First-principles data

clean (110) surface of molybdenum, reaction MoO2Cl2 → MoOCl2* + O* at a full inhibitor layer of butylamine (bound by BuNH2 → C4H10N* + ½ H2; 5.9 per nm²), less one molecule per cell,, 1.54 nm² surface unit cell, gas-phase pressure of 10 Pa | transition-state theory on rev-vdW-DF2//r2SCAN+rVV10 (remark: not checked against measurements; from a constrained structure, not a true saddle; other bonds change too; the top may be a constrained point on the way into the layer; with estimated vibrations) | log k<sub>b</sub> (base 10, backward reaction, s⁻¹) at 400 °C -11.5
titanium(III) nitride (TiN) [Fm-3m], F bound to the N vacancy, 6 Ti and 12 N around F, counting N vacancy formation relative to pure N, F supplied by HF with loss of H<sub>2</sub> | RPBE on rescaled r2SCAN geometries (remark: not checked against measurements) | heat of solution without zero-point correction 2.13 eV | impurity solution energy after r2SCAN zero-point correction 2.07 eV
the gas-phase silylation AlCl3 + SiH2Cl2 → Al(SiHCl2)Cl2 + HCl | r2SCAN-D4//ωB97X-D3(BJ) (remark: not checked against measurements) | enthalpy of reaction at 298 K 150.0 kJ/mol
Si(111) with one H on each top Si atom, etch step (*Si)GeBr3 → *SiBr + GeBr2(g) (GeBr2 leaving), surface area of 1.15 nm² per cell | HSE06-D3(BJ)//r2SCAN+rVV10 (remark: not checked against measurements) | surface reaction energy before product desorption 0.47 eV